First-principles data

| compound | symmetry | theory | result |
|---|---|---|---|
| Fe1 Ir1 Li4 O6 | C2 | r2SCAN+U shifted to the HSE06 gap | refractive index at long wavelengths 2.75; electronic permittivity 7.54; birefringence at long wavelengths 0.897; birefringence at 589 nm 2.242; onset of direct absorption at 1 per μm 1.54 eV; theoretical onset above band gap 0.05 eV |
| Au6In2Sn | C2/m | r2SCAN | electrons per atom (filled shells, Au 5d) 9.7; band centre from the Fermi level (filled shells, Au 5d) -4.58 eV; electrons per atom (filled shells, In 5s) 1.3; band centre from the Fermi level (filled shells, In 5s) -5.84 eV; electrons per atom (filled shells, In 5p) 2.2; band centre from the Fermi level (filled shells, In 5p) -3.90 eV |
| Al1 B4 Mo1 | Immm | r2SCAN | elastic constant (C11) 610 GPa; elastic constant (C12) 134 GPa; elastic constant (C13) 92.5 GPa; elastic constant (C22) 607 GPa; elastic constant (C23) 127 GPa; elastic constant (C33) 412 GPa |
| Sn (tin) | I4$_1$/amd | r2SCAN | nearest neighbours (Sn–Sn) 3.11 Å |
| Ca3Pt2Sn4 | C2/m | r2SCAN | nearest neighbours (Pt–Sn) 2.60 Å; nearest neighbours (Ca–Pt) 3.12 Å; nearest neighbours (Ca–Sn) 3.26 Å |
| Au1 Ge1 O1 Sc4 | Cmcm | r2SCAN | energy of formation -1.50 eV/atom |
| Au4 Cu1 Zn5 | P4/mmm | r2SCAN | states at Fermi level with spin-orbit coupling 0.23 per eV per atom |
| Bi2 O4 Sr1 | I4$_1$ | r2SCAN | elastic constant (C11) 70.8 GPa; elastic constant (C12) 31.7 GPa; elastic constant (C13) 44.2 GPa; elastic constant (C33) 104 GPa; elastic constant (C44) 9.4 GPa; elastic constant (C66) 26.4 GPa |